Computed values

Hf–N bond cleavage in HfF3-NH2 (a cluster model of an oxidized hafnium nitride surface) by OH⁻ in aqueous solution, hydrolysis reaction, 3 additional explicit waters, etchant concentration 1 mol/L / PBE0-D3(BJ)/SMD//B3LYP-D4 (remark: this method missed its lab check; the metal has fewer neighbors than in many solids, so may react far more easily than its film; the metal may hold too few waters; ωB97M-V's barriers on metals are below measured ones) / Gibbs energy of activation at 25 °C taken as the largest increase from the reactants or any preceding minimum: 54.9 kJ/mol / lg(k/s⁻¹) per bond from Eyring theory at 25 °C and c(etchant) = 1 mol/L: 3.2
hydroxylated rutile SnO2(110) with 4.7 terminal and 4.7 bridging OH groups per nm², reaction O-H* + SnEt4 → O-SnEt3* + C2H6 (first ligand exchange), surface cell area 1.29 nm² / RPBE//r2SCAN+rVV10 (remark: r2SCAN+rVV10 missed its lab check on barriers; other bonds change too; sensitive to the slab's thickness) / E_a (relative to the adsorbed state): 1.17 eV / transition-state energy relative to the separated reactants: 1.70 eV / reverse activation barrier measured from the adsorbed final state: 1.85 eV / overall energy barrier including desorption (largest rise from any state to a later one): 1.70 eV
one-layer CuGaP2S6 sheet adopting the CuInP2S6 structure, polar-start relaxation, P pointing up / DFT (r2SCAN) (remark: the same calculation in r2SCAN+rVV10 missed its lab check; another form is lower than the polar one) / height of the mobile cation above the mid-plane of the layer: 1.360 Å
gas-phase dissociative ionization e⁻ + Zr(tBu)(OMe)3 → Zr(tBu)(OMe)2⁺ + OCH3 + 2 e⁻ / r2SCAN-D4//ωB97X-D3(BJ) (remark: not checked against measurements) / thermochemical threshold at 0 K: 10.20 eV
amorphous Ga-Zn mixed oxide with a molar Ga-to-Zn ratio of 1:5, O atom (bonded to 1 Ga and 3 Zn; 3.66 Å from the defect) at an O vacancy holding one H (charge +1; as H on metal; the missing O was bonded to 2 Ga and 1 Zn; nearest metals Ga at 1.7 Å, Zn at 2.0 Å, Ga at 2.9 Å, Zn at 3.1 Å and Ga at 3.4 Å) / DFT (r2SCAN) (remark: such values missed their lab check; a learned potential made the glass) / ¹⁷O quadrupole coupling C_Q (eQV_zz/h): -2.81 MHz / asymmetry parameter of the nuclear quadrupole interaction: 0.64
missing O atom near the interface of a GeO2 film on Ge(111), 2.3 Å from interface 1 on the amorphous GeO2 side, bonded to 2 Ge atoms, E_F at the valence-band top of Ge, relative to molecular O2 / HISS (remark: one site in one model; not checked against measurements) / formation energy of the defect with charge q = +2: 4.63 eV / formation energy of the defect with charge q = +1: 4.19 eV / formation energy of the defect with charge q = 0: 3.32 eV
ScAl2 in Fd-3m, #227, suspended (111)-oriented film, 2.84 nm in thickness,, slab of 25 atomic layers cleaved to leave Al 1.64 Å above the underlying Sc plane on each face / DFT (r2SCAN) (remark: not checked against measurements) / excess energy with respect to bulk at 0 K with metallic aluminum as the reference for surplus atoms: 0.078 eV atom⁻¹ / 0 K surface excess energy per nominal area with a metallic Al reservoir for off-stoichiometric atoms: 0.98 J/m^2
reaction NiCp(NO)* → Ni(NO)* + (Cp)* on Ni/Si-terminated NiSi(111) precovered with 7.8 Ni per nm², 1.16 nm² surface supercell / rev-vdW-DF2 / transition-state Ni–C bond length for the bond being broken: 2.68 Å / magnitude of the imaginary vibrational wavenumber at the saddle point, slab kept rigid: 61 cm^-1 / total net Bader charge of the adsorbed species in the TS geometry: -0.65 e / zero-point energy correction to the forward activation energy: -0.01 eV
the reactant complex of the gas-phase ligand exchange Ni(acac)2 + SiH2I2 → Ni(acac)I + SiH2IOC(CH3)(CHC(CH3)(O)), triplet; acac: acetylacetonate / PW6B95-D3(BJ)//ωB97X-D3(BJ) (ωB97X-V for some structures) (remark: not checked against measurements; a ground state's spin is unsure) / enthalpy at 298 K with respect to the infinitely separated reactants: -35.3 kJ/mol
gas-phase dissociation ScPhCl2 → ScPhCl + Cl / PBE0-D3(BJ)//ωB97X-D3(BJ) (remark: not checked against measurements) / energy required to break the bond at T = 0 K: 5.22 eV
beta-gallium oxide in C2/m, #12, Ir dopant on a Ga site (IrGa), charge 0, on the Ga site with 6 O at 1.94 to 2.07 Å, atom: Ga with 6 O at 1.93 to 2.06 Å, 3.1 Å from the defect / PBEsol ΔSCF on r2SCAN geometries (remark: such values missed their lab check, which had only other elements) / Ga 2p binding energy shift with respect to the corresponding site in the pristine bulk: -0.15 eV / Ga 2p core-level shift with respect to the site-averaged pristine bulk value: -0.21 eV
amorphous In-Zn mixed oxide with a molar In-to-Zn ratio of 2:1, O atom (bonded to 3 In and 1 Zn; 3.94 Å from the defect) at an O vacancy (charge 0; the missing O was bonded to 3 In; nearest metals In at 1.6 Å, In at 2.0 Å, In at 2.4 Å, Zn at 3.1 Å and In at 3.5 Å) / HSE06 on r2SCAN geometries (remark: such values missed their lab check; a learned potential made the glass) / ¹⁷O quadrupole coupling C_Q (eQV_zz/h): 1.82 MHz
an adlayer of CH3 on Al/Cu-terminated η2-CuAl(001) (axes b < c < a), 1.23 nm² cell / optB88-vdW//rev-vdW-DF2 (remark: not checked against measurements; the surface itself rearranges; at best metastable in rev-vdW-DF2; may be far too high, as forms that rebuild the surface were set aside) / average E_ads at 10.6 adsorbates/nm², negative for exothermic adsorption: -1.79 eV
diamond-cubic germanium, As-vacancy pair (AsGe–VGe), at the measured lattice, charge -2, spin 1/2, about Cs symmetry, nucleus: Ge with 3 Ge at 2.48 to 2.53 Å, with the most spin, mean of 2 alike / r2SCAN on HSE06 geometries (remark: probably depends on the cell's size; sensitive to the k-mesh) / atomic spin population (Voronoi partitioning): 0.150 electrons
W(110)/wz-AlN(0001)/W(110) heterostructure under short-circuit conditions, 8 cation planes thick, bcc W strained to fit the film, abrupt single-domain model, polarized from bottom to top, with one N vacancy in the layer of cation plane 6 from the bottom, one per 42 Å², neutral cell / PBEsol with a finer k-mesh on r2SCAN+rVV10 geometries (remark: not checked against measurements) / ΔE_vac (ref. N2, 0 K, uncorrected): 5.09 eV
In-Ga-Zn oxide (amorphous, 2:1:2 metal atomic ratio), In atom (bonded to 6 O; 3.75 Å from the defect) at an O vacancy (charge +2; the missing O was bonded to 2 In and 1 Ga; nearest metals Ga at 2.0 Å, In at 2.2 Å, In at 2.5 Å, Ga at 3.3 Å and Zn at 3.6 Å) / LAK on r2SCAN geometries (remark: such values missed their lab check, which had only other elements; a learned potential made the glass; includes a lasting rearrangement of the glass) / ¹¹⁵In NQCC (C_Q): 90 MHz
gas-phase ligand exchange Cu(dmap)2 + Al(CH3)3 → Cu(dmap)(CH3) + Al(dmap)(CH3)2, dmap: 1-dimethylamino-2-propoxide / ωB97X-D3(BJ) / r(Al–O) for the bond formed in the second product: 1.76 Å / MBO of the newly formed Al–O bond in product 2: 1.43 / Hirshfeld (stockholder) charge on the second product's Al atom: 0.46 e
thermal ALD of CuAl2 on Al-terminated θ-CuAl2(001) from Cu(P(CH3)3)Cp, then AlH3(N(CH3)3), doses: 10 Pa for 2 s then 100 Pa for 10 s, with 5 s purges / a mean-field microkinetic model on optB88-vdW//rev-vdW-DF2 (worse than guessing on published processes) (remark: this model missed its lab check; the precursor already loosens a ligand as it lands; the model has no sink for the precursor's carbon, so any that stays limits growth; saturation is unsure, as dense layers rebuild the surface; unlimited, CVD-like growth from an endless supply of gas, off the film's composition, with solid C favoured; the amount may depend on the film's assumed reach; the co-reactant alone keeps depositing its own metal; not yet steady) / net GPC (Al, 400 °C): 91000 atoms/nm² / net GPC (Cu, 400 °C): 32 atoms/nm²
dissociation of adsorbed H2O into OH* and H* on Rh(211) bearing 1.7 hexafluoroacetylacetonate per nm², 1.78 nm² cell, hfac: hexafluoroacetylacetonate / harmonic transition-state theory on r2SCAN+rVV10//rev-vdW-DF2 (remark: the same calculation in rev-vdW-DF2 missed its lab check on clean surfaces' barriers; the layer rearranges into a lower form than its reference; the layer has a lower arrangement that the search missed; counts from the reactant's rearranged layer; the search may have missed a lower arrangement of the layer; the slab's lower magnetic state isn't used) / decadic logarithm of the forward rate coefficient in s⁻¹ at 200 °C: 2.7 / decadic logarithm of the forward rate coefficient in s⁻¹ at 300 °C: 4.5 / decadic logarithm of the forward rate coefficient in s⁻¹ at 400 °C: 5.8
theta-alumina, F-Hf pair (FO–HfAl), ground-state configuration in each charge state / DD-r2SCAN (remark: not checked against measurements) / lowest eigenvalue of the elastic dipole tensor in charge state -2, with the Fermi level at the VBM (positive for lattice expansion): 17.3 eV / middle principal elastic dipole moment at charge -2, Fermi level at VBM (sign convention: positive expands the crystal): 25.4 eV / largest eigenvalue of the defect force-dipole tensor at charge -2, with the Fermi level at the valence band edge (positive when the defect expands the lattice): 26.9 eV
bare Cu(111), C atom (bonded to 3 H and Si; one of 2 alike) of intact adsorbed SiH2Me2, coverage 1.14 per nm² / RPBE ΔSCF on r2SCAN+rVV10 geometries (remark: not checked against measurements) / core-level C 1s binding-energy shift (relative to C bonded to 3 H and Si in gaseous SiH2Me2, after adding the adsorbate-free surface's work function): -1.43 eV
4H-silicon carbide, C-O pair (CSi–OC), 4H polytype, charge +1, spin 1/2, on the hexagonal site of C and the quasi-cubic site of Si, about Cs symmetry, nucleus: O with 3 Si at 1.83 Å, part of the defect, 2.79 Å from the atom with the most spin / hybrid DFT (HSE06) / oxygen-17 hyperfine interaction tensor eigenvalue closest to zero: -31.0 MHz / ¹⁷O A-tensor eigenvalue of intermediate magnitude: -31.1 MHz / principal component of A(¹⁷O) with the largest absolute value: -35.2 MHz / core-polarization contribution to the ¹⁷O isotropic hyperfine coupling constant: 0.33 MHz
amorphous SiO2 slab with 2.1 –OSiMe3/nm² and 2.1 OH/nm² on its surface, C atom (in C5H8O2; bonded to O and 2 C, and to C of the surface) of reacted acetylacetone (enol) (turned into C6H11O2 (with CH3 from the slab, on Si)), adsorbate coverage of 0.69 per nm² / r2SCAN ΔSCF on r2SCAN+rVV10 geometries (remark: not checked against measurements; one small patch, and a learned potential made the glass; the surface is metastable, as it has a lower form; other products may be lower) / C 1s XPS chemical shift with respect to the C atom of gaseous acetylacetone that is bonded to O and 2 C and lies 1.25, 1.43 and 1.50 Å from its non-hydrogen neighbours: -1.39 eV / initial-state part of the C 1s shift (relative to C bonded to O and 2 C in gaseous Hacac, 1.25, 1.43 and 1.50 Å from its heavy neighbours): -0.57 eV / final-state (screening) part of the C 1s shift (relative to C bonded to O and 2 C in gaseous Hacac, 1.25, 1.43 and 1.50 Å from its heavy neighbours): -0.82 eV
polar Pca2₁ ZrO2 containing Er on 6.25% of cation sites together with compensating O-site vacancies on 1.56% of O sites, film orientation (111), +2% biaxial strain, single quasi-random Zr30Er2O63 supercell, lowest unconstrained path located for switching 32 formula units / HSE06 on r2SCAN+rVV10 geometries (remark: 4f levels left out) / theoretical bandgap energy (at the transition state): 5.2 eV